Calculated properties

- Fe3CuSb4Te4 in Pm: DFT-HSE06 (remark: not the ground state; doubtful) volume 29.8 Å³/atom
- Ti3Pd2 in P4/mmm: PET-OMat-S (machine-learned potential) volume 16.0 Å³/atom
- Re2STe3 in P-1: r²SCAN+D3(BJ) volume 23.8 Å³/atom
- CdZn2STe2 in P3m1: DFT-HSE06 volume 27.8 Å³/atom
- BaSrLaTaO6 in Cm: DFT-r2SCAN volume 15.7 Å³/atom
- Ba2Hf2ZrO8 in C2/m: MACE-MPA-0 (machine-learned potential) volume 16.9 Å³/atom
- KLiZnTe2 in C2/m: DFT-r2SCAN volume 29.9 Å³/atom
- Ba2Au5As3 in P-4m2: DFT-PBEsol volume 23.5 Å³/atom